First-principles data

Q: What does HSE06 ΔSCF on r²SCAN+rVV10 geometries give for a surface Al atom (bonded to 4 O, and to F of the adsorbate; 1.4 Å below the adsorbate-free surface's top heavy atom) beside reacted MoF6 (split into F5MoO (with O from the slab, with no bond to the surface) and F (on Al)) on amorphous Al₂O₃ with a surface OH density of 7.2 nm⁻² (at a coverage of 0.90/nm²) (remark: its lab check passed, but had no case like this; one small patch, and a learned potential made the glass; the surface is metastable, as it has a lower form; includes a rearrangement of the slab; its calibration, in a metal, may not carry over; other products may be lower)?
A: The Al 2p3/2 core-electron binding energy (CEBE) from the adsorbate-free substrate's vacuum level on a scale anchored to one measured line is 79.56 eV.